{"formula": "RhAsO4", "sg": "#109", "case": "hole carriers", "xc": "HSE06 + spin-orbit coupling", "Seebeck coefficient at 600 K and a carrier concentration of 1e+18 cm⁻³ [uV/K]": 794, "Seebeck coefficient at 600 K and a carrier concentration of 1e+19 cm⁻³ [uV/K]": 596, "Seebeck coefficient at 600 K and a carrier concentration of 1e+20 cm⁻³ [uV/K]": 398, "Seebeck coefficient at 600 K and a carrier concentration of 1e+21 cm⁻³ [uV/K]": 207}
{"formula": "PbNb3S6", "sg": "#193", "case": "hole carriers", "xc": "HSE06 + spin-orbit coupling", "Seebeck coefficient at 600 K and a carrier concentration of 1e+18 cm⁻³ [uV/K]": 23, "Seebeck coefficient at 600 K and a carrier concentration of 1e+19 cm⁻³ [uV/K]": 23, "Seebeck coefficient at 600 K and a carrier concentration of 1e+20 cm⁻³ [uV/K]": 23, "Seebeck coefficient at 600 K and a carrier concentration of 1e+21 cm⁻³ [uV/K]": 18}
{"formula": "Sr4N2S", "sg": "#63", "case": "mobile electrons", "xc": "r2SCAN + spin-orbit coupling", "remark": "The undoped crystal's own electrons and holes change the coefficient by 10 μV/K or more up to 10¹⁸ per cm³ at 900 K, and the second set's often at heavier doping and lower temperature too. Those values hang on the gap, and on giving electrons and holes the same relaxation time. r2SCAN usually makes a gap too narrow. HSE06 gives these bands a gap of 1.32 eV", "Seebeck coefficient at 600 K and a carrier concentration of 1e+18 cm⁻³ [uV/K]": -448, "Seebeck coefficient at 600 K and a carrier concentration of 1e+19 cm⁻³ [uV/K]": -256, "Seebeck coefficient at 600 K and a carrier concentration of 1e+20 cm⁻³ [uV/K]": -101}
{"formula": "Y2SiO5", "sg": "#62", "case": "hole carriers", "xc": "HSE06 + spin-orbit coupling", "Seebeck coefficient at 600 K and a carrier concentration of 1e+18 cm⁻³ [uV/K]": 801, "Seebeck coefficient at 600 K and a carrier concentration of 1e+19 cm⁻³ [uV/K]": 603, "Seebeck coefficient at 600 K and a carrier concentration of 1e+20 cm⁻³ [uV/K]": 404, "Seebeck coefficient at 600 K and a carrier concentration of 1e+21 cm⁻³ [uV/K]": 203}
{"formula": "Ca2BN2F", "sg": "Pnma", "case": "electrons", "xc": "r2SCAN + spin-orbit coupling", "Seebeck coefficient at 600 K and a carrier concentration of 1e+18 cm⁻³ [uV/K]": -651, "Seebeck coefficient at 600 K and a carrier concentration of 1e+19 cm⁻³ [uV/K]": -453, "Seebeck coefficient at 600 K and a carrier concentration of 1e+20 cm⁻³ [uV/K]": -260, "Seebeck coefficient at 600 K and a carrier concentration of 1e+21 cm⁻³ [uV/K]": -96}
{"formula": "ordered In0.75Al0.25P", "sg": "#215", "case": "mobile electrons", "xc": "HSE06 + spin-orbit coupling", "Seebeck coefficient at 600 K and a carrier concentration of 1e+18 cm⁻³ [uV/K]": -336, "Seebeck coefficient at 600 K and a carrier concentration of 1e+19 cm⁻³ [uV/K]": -158, "Seebeck coefficient at 600 K and a carrier concentration of 1e+20 cm⁻³ [uV/K]": -87}
{"formula": "UN2", "sg": "Fm-3m", "case": "holes", "xc": "HSE06 + spin-orbit coupling", "Seebeck coefficient at 600 K and a carrier concentration of 1e+18 cm⁻³ [uV/K]": 787, "Seebeck coefficient at 600 K and a carrier concentration of 1e+19 cm⁻³ [uV/K]": 588, "Seebeck coefficient at 600 K and a carrier concentration of 1e+20 cm⁻³ [uV/K]": 391, "Seebeck coefficient at 600 K and a carrier concentration of 1e+21 cm⁻³ [uV/K]": 202}
{"formula": "KAuF4", "sg": "#140", "case": "hole carriers", "xc": "HSE06 + spin-orbit coupling", "remark": "The holes are so heavy that they may hop rather than move in bands, which the calculation assumes", "Seebeck coefficient at 600 K and a carrier concentration of 1e+18 cm⁻³ [uV/K]": 849, "Seebeck coefficient at 600 K and a carrier concentration of 1e+19 cm⁻³ [uV/K]": 650, "Seebeck coefficient at 600 K and a carrier concentration of 1e+20 cm⁻³ [uV/K]": 452, "Seebeck coefficient at 600 K and a carrier concentration of 1e+21 cm⁻³ [uV/K]": 251}
{"formula": "MgZn2S3", "sg": "#36", "case": "hole carriers", "xc": "r2SCAN + spin-orbit coupling", "Seebeck coefficient at 600 K and a carrier concentration of 1e+18 cm⁻³ [uV/K]": 707, "Seebeck coefficient at 600 K and a carrier concentration of 1e+19 cm⁻³ [uV/K]": 509, "Seebeck coefficient at 600 K and a carrier concentration of 1e+20 cm⁻³ [uV/K]": 314, "Seebeck coefficient at 600 K and a carrier concentration of 1e+21 cm⁻³ [uV/K]": 139}
{"formula": "Sr3Te2S", "sg": "#164", "case": "mobile electrons", "xc": "r2SCAN + spin-orbit coupling", "Seebeck coefficient at 600 K and a carrier concentration of 1e+18 cm⁻³ [uV/K]": -579, "Seebeck coefficient at 600 K and a carrier concentration of 1e+19 cm⁻³ [uV/K]": -382, "Seebeck coefficient at 600 K and a carrier concentration of 1e+20 cm⁻³ [uV/K]": -194, "Seebeck coefficient at 600 K and a carrier concentration of 1e+21 cm⁻³ [uV/K]": -57}
{"formula": "Na2UF8", "sg": "I4/mmm", "case": "holes", "xc": "r2SCAN + spin-orbit coupling", "remark": "The holes are so heavy that they may hop rather than move in bands, which the calculation assumes", "Seebeck coefficient at 600 K and a carrier concentration of 1e+18 cm⁻³ [uV/K]": 793, "Seebeck coefficient at 600 K and a carrier concentration of 1e+19 cm⁻³ [uV/K]": 595, "Seebeck coefficient at 600 K and a carrier concentration of 1e+20 cm⁻³ [uV/K]": 397, "Seebeck coefficient at 600 K and a carrier concentration of 1e+21 cm⁻³ [uV/K]": 206}
{"formula": "Ag3SiF7", "sg": "#8", "case": "hole carriers", "xc": "r2SCAN + spin-orbit coupling", "remark": "The undoped crystal's own electrons and holes change the coefficient by 10 μV/K or more up to 10¹⁸ per cm³ at 900 K, and the second set's often at heavier doping and lower temperature too. Those values hang on the gap, and on giving electrons and holes the same relaxation time. r2SCAN usually makes a gap too narrow. HSE06 gives these bands a gap of 2.96 eV; The holes are so heavy that they may hop rather than move in bands, which the calculation assumes", "Seebeck coefficient at 600 K and a carrier concentration of 1e+18 cm⁻³ [uV/K]": 805, "Seebeck coefficient at 600 K and a carrier concentration of 1e+19 cm⁻³ [uV/K]": 607, "Seebeck coefficient at 600 K and a carrier concentration of 1e+20 cm⁻³ [uV/K]": 408, "Seebeck coefficient at 600 K and a carrier concentration of 1e+21 cm⁻³ [uV/K]": 211}
{"formula": "ordered Sn0.5Ge0.5S", "sg": "#26", "case": "hole carriers", "xc": "r2SCAN + spin-orbit coupling", "remark": "The undoped crystal's own electrons and holes change the coefficient by 10 μV/K or more up to 10¹⁸ per cm³ at 900 K, and the second set's often at heavier doping and lower temperature too. Those values hang on the gap, and on giving electrons and holes the same relaxation time. r2SCAN usually makes a gap too narrow. HSE06 gives these bands a gap of 1.28 eV", "Seebeck coefficient at 600 K and a carrier concentration of 1e+18 cm⁻³ [uV/K]": 572, "Seebeck coefficient at 600 K and a carrier concentration of 1e+19 cm⁻³ [uV/K]": 378, "Seebeck coefficient at 600 K and a carrier concentration of 1e+20 cm⁻³ [uV/K]": 212, "Seebeck coefficient at 600 K and a carrier concentration of 1e+21 cm⁻³ [uV/K]": 111}
{"formula": "SrCa2BN3", "sg": "P4/mmm", "case": "electrons", "xc": "r2SCAN + spin-orbit coupling", "remark": "The undoped crystal's own electrons and holes change the coefficient by 10 μV/K or more up to 10¹⁸ per cm³ at 600 K and up to 10¹⁹ at 900 K, and the second set's often at heavier doping and lower temperature too. Those values hang on the gap, and on giving electrons and holes the same relaxation time. r2SCAN usually makes a gap too narrow. HSE06 gives these bands a gap of 0.87 eV", "Seebeck coefficient at 600 K and a carrier concentration of 1e+18 cm⁻³ [uV/K]": -319, "Seebeck coefficient at 600 K and a carrier concentration of 1e+19 cm⁻³ [uV/K]": -270, "Seebeck coefficient at 600 K and a carrier concentration of 1e+20 cm⁻³ [uV/K]": -107}
{"formula": "ordered In0.875Al0.125As", "sg": "#216", "case": "mobile electrons", "xc": "r2SCAN + spin-orbit coupling", "remark": "The undoped crystal's own electrons and holes change the coefficient by 10 μV/K or more up to 10¹⁸ per cm³ at 900 K, and the second set's often at heavier doping and lower temperature too. Those values hang on the gap, and on giving electrons and holes the same relaxation time. r2SCAN usually makes a gap too narrow. HSE06 gives these bands a gap of 0.63 eV", "Seebeck coefficient at 600 K and a carrier concentration of 1e+18 cm⁻³ [uV/K]": -174, "Seebeck coefficient at 600 K and a carrier concentration of 1e+19 cm⁻³ [uV/K]": -71}
{"formula": "BaTi5O11", "sg": "#14", "case": "mobile electrons", "xc": "HSE06", "Seebeck coefficient at 600 K and a carrier concentration of 1e+18 cm⁻³ [uV/K]": -694, "Seebeck coefficient at 600 K and a carrier concentration of 1e+19 cm⁻³ [uV/K]": -496, "Seebeck coefficient at 600 K and a carrier concentration of 1e+20 cm⁻³ [uV/K]": -300, "Seebeck coefficient at 600 K and a carrier concentration of 1e+21 cm⁻³ [uV/K]": -120}
{"formula": "In2S5", "sg": "Cc", "case": "holes", "xc": "HSE06 + spin-orbit coupling", "Seebeck coefficient at 600 K and a carrier concentration of 1e+18 cm⁻³ [uV/K]": 717, "Seebeck coefficient at 600 K and a carrier concentration of 1e+19 cm⁻³ [uV/K]": 518, "Seebeck coefficient at 600 K and a carrier concentration of 1e+20 cm⁻³ [uV/K]": 321, "Seebeck coefficient at 600 K and a carrier concentration of 1e+21 cm⁻³ [uV/K]": 129}
{"formula": "SnSO4", "sg": "#62", "case": "hole carriers", "xc": "r2SCAN + spin-orbit coupling", "Seebeck coefficient at 600 K and a carrier concentration of 1e+18 cm⁻³ [uV/K]": 723, "Seebeck coefficient at 600 K and a carrier concentration of 1e+19 cm⁻³ [uV/K]": 524, "Seebeck coefficient at 600 K and a carrier concentration of 1e+20 cm⁻³ [uV/K]": 328, "Seebeck coefficient at 600 K and a carrier concentration of 1e+21 cm⁻³ [uV/K]": 144}
{"formula": "BaAgVS4", "sg": "#11", "case": "hole carriers", "xc": "HSE06 + spin-orbit coupling", "Seebeck coefficient at 600 K and a carrier concentration of 1e+18 cm⁻³ [uV/K]": 692, "Seebeck coefficient at 600 K and a carrier concentration of 1e+19 cm⁻³ [uV/K]": 494, "Seebeck coefficient at 600 K and a carrier concentration of 1e+20 cm⁻³ [uV/K]": 299, "Seebeck coefficient at 600 K and a carrier concentration of 1e+21 cm⁻³ [uV/K]": 128}
{"formula": "scheelite-type SrCrO4", "case": "mobile electrons", "xc": "r2SCAN + spin-orbit coupling", "Seebeck coefficient at 600 K and a carrier concentration of 1e+18 cm⁻³ [uV/K]": -755, "Seebeck coefficient at 600 K and a carrier concentration of 1e+19 cm⁻³ [uV/K]": -556, "Seebeck coefficient at 600 K and a carrier concentration of 1e+20 cm⁻³ [uV/K]": -361, "Seebeck coefficient at 600 K and a carrier concentration of 1e+21 cm⁻³ [uV/K]": -184}
{"formula": "LaY2ScSe6", "sg": "R3", "case": "holes", "xc": "HSE06 + spin-orbit coupling", "Seebeck coefficient at 600 K and a carrier concentration of 1e+18 cm⁻³ [uV/K]": 599, "Seebeck coefficient at 600 K and a carrier concentration of 1e+19 cm⁻³ [uV/K]": 404, "Seebeck coefficient at 600 K and a carrier concentration of 1e+20 cm⁻³ [uV/K]": 228, "Seebeck coefficient at 600 K and a carrier concentration of 1e+21 cm⁻³ [uV/K]": 101}
{"formula": "Ca2MoO5", "sg": "C2", "case": "holes", "xc": "r2SCAN + spin-orbit coupling", "Seebeck coefficient at 600 K and a carrier concentration of 1e+18 cm⁻³ [uV/K]": 773, "Seebeck coefficient at 600 K and a carrier concentration of 1e+19 cm⁻³ [uV/K]": 575, "Seebeck coefficient at 600 K and a carrier concentration of 1e+20 cm⁻³ [uV/K]": 378, "Seebeck coefficient at 600 K and a carrier concentration of 1e+21 cm⁻³ [uV/K]": 185}
{"formula": "Li2C6H4O8S2·2H2O", "sg": "P-1", "case": "electrons", "xc": "HSE06 + spin-orbit coupling", "remark": "The electrons are so heavy that they may hop rather than move in bands, which the calculation assumes", "Seebeck coefficient at 600 K and a carrier concentration of 1e+18 cm⁻³ [uV/K]": -739, "Seebeck coefficient at 600 K and a carrier concentration of 1e+19 cm⁻³ [uV/K]": -541, "Seebeck coefficient at 600 K and a carrier concentration of 1e+20 cm⁻³ [uV/K]": -342, "Seebeck coefficient at 600 K and a carrier concentration of 1e+21 cm⁻³ [uV/K]": -138}
{"formula": "C11H9CuIN3O", "sg": "#2", "case": "mobile electrons", "xc": "r2SCAN + spin-orbit coupling", "remark": "The undoped crystal's own electrons and holes change the coefficient by 10 μV/K or more up to 10¹⁸ per cm³ at 900 K, and the second set's often at heavier doping and lower temperature too. Those values hang on the gap, and on giving electrons and holes the same relaxation time. r2SCAN usually makes a gap too narrow. HSE06 gives these bands a gap of 2.62 eV", "Seebeck coefficient at 600 K and a carrier concentration of 1e+18 cm⁻³ [uV/K]": -702, "Seebeck coefficient at 600 K and a carrier concentration of 1e+19 cm⁻³ [uV/K]": -504, "Seebeck coefficient at 600 K and a carrier concentration of 1e+20 cm⁻³ [uV/K]": -305, "Seebeck coefficient at 600 K and a carrier concentration of 1e+21 cm⁻³ [uV/K]": -105}
{"formula": "wurtzite GaP", "sg": "P63mc", "case": "electrons", "xc": "r2SCAN + spin-orbit coupling", "Seebeck coefficient at 600 K and a carrier concentration of 1e+18 cm⁻³ [uV/K]": -703, "Seebeck coefficient at 600 K and a carrier concentration of 1e+19 cm⁻³ [uV/K]": -505, "Seebeck coefficient at 600 K and a carrier concentration of 1e+20 cm⁻³ [uV/K]": -309, "Seebeck coefficient at 600 K and a carrier concentration of 1e+21 cm⁻³ [uV/K]": -126}
{"formula": "KPt2S3", "sg": "#166", "case": "hole carriers", "xc": "r2SCAN + spin-orbit coupling", "remark": "The undoped crystal's own electrons and holes change the coefficient by 10 μV/K or more up to 10¹⁸ per cm³ at 900 K, and the second set's often at heavier doping and lower temperature too. Those values hang on the gap, and on giving electrons and holes the same relaxation time. r2SCAN usually makes a gap too narrow. HSE06 gives these bands a gap of 2.03 eV", "Seebeck coefficient at 600 K and a carrier concentration of 1e+18 cm⁻³ [uV/K]": 739, "Seebeck coefficient at 600 K and a carrier concentration of 1e+19 cm⁻³ [uV/K]": 540, "Seebeck coefficient at 600 K and a carrier concentration of 1e+20 cm⁻³ [uV/K]": 342, "Seebeck coefficient at 600 K and a carrier concentration of 1e+21 cm⁻³ [uV/K]": 142}
{"formula": "ZnAlSbTe", "sg": "R3m", "case": "holes", "xc": "HSE06 + spin-orbit coupling", "Seebeck coefficient at 600 K and a carrier concentration of 1e+18 cm⁻³ [uV/K]": 522, "Seebeck coefficient at 600 K and a carrier concentration of 1e+19 cm⁻³ [uV/K]": 329, "Seebeck coefficient at 600 K and a carrier concentration of 1e+20 cm⁻³ [uV/K]": 160, "Seebeck coefficient at 600 K and a carrier concentration of 1e+21 cm⁻³ [uV/K]": 53}
{"formula": "Li2In2SiS6", "sg": "Cc", "case": "electrons", "xc": "r2SCAN + spin-orbit coupling", "Seebeck coefficient at 600 K and a carrier concentration of 1e+18 cm⁻³ [uV/K]": -478, "Seebeck coefficient at 600 K and a carrier concentration of 1e+19 cm⁻³ [uV/K]": -283, "Seebeck coefficient at 600 K and a carrier concentration of 1e+20 cm⁻³ [uV/K]": -116}
{"formula": "HoBi2O4Br", "sg": "#123", "case": "mobile electrons", "xc": "r2SCAN + spin-orbit coupling", "Seebeck coefficient at 600 K and a carrier concentration of 1e+18 cm⁻³ [uV/K]": -432, "Seebeck coefficient at 600 K and a carrier concentration of 1e+19 cm⁻³ [uV/K]": -240, "Seebeck coefficient at 600 K and a carrier concentration of 1e+20 cm⁻³ [uV/K]": -86}
{"formula": "LaAlWO6", "sg": "#149", "case": "hole carriers", "xc": "HSE06 + spin-orbit coupling", "Seebeck coefficient at 600 K and a carrier concentration of 1e+18 cm⁻³ [uV/K]": 812, "Seebeck coefficient at 600 K and a carrier concentration of 1e+19 cm⁻³ [uV/K]": 614, "Seebeck coefficient at 600 K and a carrier concentration of 1e+20 cm⁻³ [uV/K]": 416, "Seebeck coefficient at 600 K and a carrier concentration of 1e+21 cm⁻³ [uV/K]": 227}
{"formula": "BaLaAuO3", "sg": "#63", "case": "mobile electrons", "xc": "r2SCAN + spin-orbit coupling", "Seebeck coefficient at 600 K and a carrier concentration of 1e+18 cm⁻³ [uV/K]": -651, "Seebeck coefficient at 600 K and a carrier concentration of 1e+19 cm⁻³ [uV/K]": -453, "Seebeck coefficient at 600 K and a carrier concentration of 1e+20 cm⁻³ [uV/K]": -255, "Seebeck coefficient at 600 K and a carrier concentration of 1e+21 cm⁻³ [uV/K]": -68}
{"formula": "LiGaRh4O8", "sg": "#216", "case": "hole carriers", "xc": "r2SCAN + spin-orbit coupling", "remark": "The undoped crystal's own electrons and holes change the coefficient by 10 μV/K or more up to 10¹⁹ per cm³ at 900 K, and the second set's often at heavier doping and lower temperature too. Those values, of which some even have their sign reversed, hang on the gap, and on giving electrons and holes the same relaxation time. r2SCAN usually makes a gap too narrow. HSE06 gives these bands a gap of 2.67 eV; The holes are so heavy that they may hop rather than move in bands, which the calculation assumes", "Seebeck coefficient at 600 K and a carrier concentration of 1e+18 cm⁻³ [uV/K]": 862, "Seebeck coefficient at 600 K and a carrier concentration of 1e+19 cm⁻³ [uV/K]": 664, "Seebeck coefficient at 600 K and a carrier concentration of 1e+20 cm⁻³ [uV/K]": 466, "Seebeck coefficient at 600 K and a carrier concentration of 1e+21 cm⁻³ [uV/K]": 270}